Simulation summary

Ti2Ni2Ga (space group P4/mbm), (101) surface, 9.6 Å film
functional: HSE06
calculated E_gap: 0.0 eV

trigonal RbCdInCl6 (space group P312, no. 149)
functional: PET-OMAD-S+D3(BJ) (machine-learned potential)
lowest q = 0 optical phonon frequency ν_opt (minus sign if imaginary): 32.56 cm-1

tetragonal LaRhAsF (101) surface (space group P4/nmm, no. 129), 7.3-Å-thick slab
functional: HSE12s
calculated minimum direct energy gap: 0.649 eV

TlFeBr3 (space group Pnma), (010) surface, 7.6 Å film
functional: HSE06
remark: doubtful: it includes the strain energy of another functional's geometry
surface formation energy: 0.1 J m⁻²

cubic ZrCo4Au (space group F-43m, no. 216)
functional: AM05
D(E) averaged from about 0.4 eV below to about 0.4 eV above E_F: 1.306 states/eV per atom
degree of spin polarisation around E_F: -66.53 %
maximum local spin moment: 1.349 μ_B

Mg2In7 (space group P-31m), (0001) surface, 14.6 Å film
functional: BEEF-vdW
calculated E_gap: 0.0 eV

CuB2C8N8, sheet
functional: HSE06
ionisation energy: 10.7 eV

BaAgCuSb2, (100) thin film, ~7 Å thick, indexed on the ordered crystal's axes, outermost Cu replaced by Co
functional: PBEsol
average nearest-neighbour interatomic distance: 2.747 Å
thickness d from the bottommost to the topmost atom: 4.948 Å
shortest interatomic distance between a substituted site and the remainder of the film: 2.451 Å

monoclinic MgPb4Se5 (100) surface (space group C2/m, no. 12), 12.2-Å-thick slab
functional: r2SCAN
conduction band minimum below the vacuum level: 3.3 eV

orthorhombic PtAgGa2 (space group Pmc21, no. 26)
functional: WC
remark: doubtful
D(E) averaged from about 0.4 eV below to about 0.4 eV above E_F: 0.262 states/eV per atom

Nb5MoSn2 (space group P-4m2)
functional: BEEF-vdW
D(E) averaged from about 0.4 eV below to about 0.4 eV above E_F: 1.073 states/eV per atom

rhombohedral Cd2Zn5Te7 (space group R3m, no. 160), Hg at the Cd position (HgCd) (site 1 of 2), 1/6 substitution
functional: HISS
calculated largest energy gap near the Fermi level: 2.007 eV
calculated highest occupied to lowest unoccupied eigenvalue gap: 2.007 eV